Crystal  Symmetry  System  Theory  Remark  Base-10 logarithm of the solid solubility of argon at 100 °C in atoms per matrix atom  Base-10 logarithm of the solid solubility of argon at 400 °C in atoms per matrix atom  Base-10 logarithm of the solid solubility of argon at 800 °C in atoms per matrix atom
AuAl2  Fm-3m  interstitial Ar, under 1 bar of Ar, if no compound forms  r2SCAN  not checked against measurements  -94.5  -55.1  -36.8
Al3Ti  No. 139  Ar interstitial defect (Ar_i), Ar_Al plus the displaced Al atom, 1 bar Ar atmosphere, compound formation excluded  RPBE on rescaled r2SCAN geometries  not checked against measurements; the lowest interstitial has a host atom off its site, which may take a high barrier to reach; in the undisturbed crystal it would dissolve less, bind to vacancies much more strongly and perhaps move faster  -119.3  -68.9  -45.5
Co  Fm-3m  Ar trapped at a vacancy, ferromagnetic, vacancies in equilibrium, under 1 bar of Ar, if no compound forms  r2SCAN on rescaled RPBE geometries  not checked against measurements; this functional tends to overestimate metals' moments  -116.2  -67.1  -44.3
AlOs  No. 221  Ar interstitial defect (Ar_i), Ar partial pressure 1 bar, compound phases not considered  PBEsol on rescaled r2SCAN geometries  not checked against measurements; the small cell strains the interstitial, raising its energy  -168.8  -96.4  -62.8